DFT results

Formula  Symmetry  System  Theory  Remark  Result
Ir(MeCp)(cod) adsorbed on Ir(211) precovered with 7.7 NH per nm²  -  1.82 nm² cell, cod: 1,5-cyclooctadiene  rev-vdW-DF2  this method missed its lab check on clean surfaces  chemisorption or physisorption energy (negative if bound) -1.01 eV
silicon nitride wet-etch step in which aqueous H3O⁺ breaks the Si-N bond of the model cluster SiF3-NHSiF3 by acid hydrolysis  -  3 extra explicit H2O, [etchant] = 1 M, associative pathway  ωB97M-V/C-PCM//B3LYP-D4  this method missed its lab check; probably too high, as the hydronium must stay beside the bond  reactant-complex free energy at 25 °C, referenced to the free reactants 40.6 kJ/mol; Gibbs energy of activation Δ‡G for TS1 measured from the isolated reactants (formation of the Si-O bond, 25 °C) 55.8 kJ/mol; ΔG(INT1, adduct) at 25 °C relative to separated reactants 52.3 kJ/mol; free energy of intermediate 2 (an adduct) with respect to the isolated reactants at 25 °C 62.7 kJ/mol; TS3 free energy referenced to the free reactants (H transfer, 25 °C) 64.5 kJ/mol; relative free energy ΔG of the adduct INT3 at 25 °C with the separated reactants as reference 35.0 kJ/mol
ordered AlSb0.5As0.5  P-4m2, tetragonal  I_Sb, ordered phase of the alloy, optimal growth conditions for incorporation, chemical potentials of -1.06 eV (I) and -0.48 eV (Sb) relative to their elemental references  r2SCAN+rVV10 with HSE06 band edges  not checked against measurements  defect formation energy at the valence band maximum (q = +2) 0.29 eV; defect formation energy at the valence band maximum (q = +1) 1.41 eV; defect formation energy at the valence band maximum (q = 0) 2.61 eV; formation energy for E_F in the middle of the band gap 1.62 eV
near-interface N_O in an a-HfO2/a-InGa3Zn2O8 stack  -  at a depth of 0.6 Å in amorphous InGa3Zn2O8 from interface 1, with 1 Ga, 1 Hf and 1 Zn nearest neighbors  HSE06 hybrid DFT  one site in one model; a metastable level; the glass itself may hold the carrier; includes a wider rearrangement of the stack; not converged with the cell's size; an unsure charge correction; this method missed its lab check  defect level (+5/+4) above E_V of a-InGa3Zn2O8 2.67 eV; energy from the +5/+4 transition level up to the amorphous InGa3Zn2O8 CBM 0.19 eV; defect level (+5/+4) above E_V of a-HfO2 2.13 eV; energy from the +5/+4 transition level up to the amorphous HfO2 CBM 3.43 eV